Computed values

formula & space group & functional & remark & energy of mixing from CuI and CuCl in the F-43m structure [meV/atom] \\
\hline
Cl1 Cu2 I1 & P$\bar{4}$m2 & PET-OMat-S (machine-learned potential) & doubtful: the cell and its end members may not have kept one structure & 22.23 \\